Simulation summary

DFT (r2SCAN) run on hexagonal lanthanum oxide, Co interstitial defect finished: net atomic charge of Co from Bader analysis, defect charge state +3 = 1.29 e, net atomic charge of Co from Bader analysis, defect charge state +2 = 1.18 e, net atomic charge of Co from Bader analysis, defect charge state +1 = 0.75 e, net atomic charge of Co from Bader analysis, defect charge state -1 = -0.07 e, net atomic charge of Co from Bader analysis, defect charge state -2 = -0.09 e